First-principles data

Ti on Hf's site in a stack of amorphous HfO₂ between TiN(001) electrodes, N = 8.6×10¹³ cm⁻², a-HfO₂ site coordinated to 6 O, 8.7 Å from the electrode's outermost plane at interface 2 by HSE06 (remark: one site in one model) → defect charge state q at the Fermi level of the electrode -1 e, electron transfer to the electrode from the defect (QTAIM/Bader), number of electrons -0.44, d(Ti–O), shortest bond of the Ti atom 1.940 Å, net Bader charge of the Ti atom 2.10 e
interstitial O in a stack of amorphous Ta2O5 between TiN(001) electrodes with 5.2 more O per nm², 8.7 Å from the electrode's outer plane at interface 1, in the amorphous Ta2O5, 8.6×10¹³ per cm² by HSE06 (remark: one site in one model) → defect charge state q at the Fermi level of the electrode -2 e, electron transfer to the electrode from the defect (QTAIM/Bader), number of electrons -0.51, d(O–Ta), shortest bond of the O atom 2.050 Å, net Bader charge of the O atom -1.33 e
La on Hf's site in a stack of amorphous HfO2 between Ru(0001) electrodes, 5.4 Å from the electrode's outer plane at interface 1, in the amorphous HfO2, at a site bonded to 8 O, 10.5×10¹³ per cm² by HSE06 (remark: one site in one model; run without spin) → defect charge state q at the Fermi level of the electrode -1 e, electron transfer to the electrode from the defect (QTAIM/Bader), number of electrons -0.42, d(La–O), shortest bond of the La atom 2.300 Å, net Bader charge of the La atom 2.19 e